Ba2FeNbO6 (space group Fm-3m), neutral Nb vacancy (V_Nb), supercell size: 40 atoms by PBEsol+DMFT (remark: not the ground state) => largest lasting moment of a d shell in the paramagnet 4.048 μB, largest instantaneous moment of a d shell 4.170 μB